DFT results

Q: What does DD-r2SCANH with spin-orbit coupling give for SnBe₂GeAs₄ (space group I-4)?
A: The computed energy band gap is 1.2 eV.

Task: estimate the DD-r2SCANH with spin-orbit coupling result for Sr2Bi2S5 (space group P-3m1).
Answer: computed energy band gap 1.7 eV

Q: What does r2SCAN+rVV10 give for Sc₂LaTe₄ (space group Pnma)?
A: The computed energy band gap is 0.0 eV.

Q: What does DFT-HSE06 give for Zr₃Te₂S₄ (space group P3m1)?
A: The computed energy band gap is 0.1 eV.

Task: estimate the DFT-r2SCAN result for Ga₂₆WAs₂₇ (space group F-43m).
Answer: computed energy band gap 0.0 eV

Task: estimate the DFT-r2SCAN result for CdNiZr (space group P-62m).
Answer: computed energy band gap 0.0 eV

Task: estimate the DFT-HSE06 result for AgCu2SbTe4 (space group I-42m).
Answer: computed energy band gap 0.0 eV

Q: What does DFT-HSE06 give for Rb₅As₂Br₂ (space group C2/m)?
A: The computed energy band gap is 0.0 eV.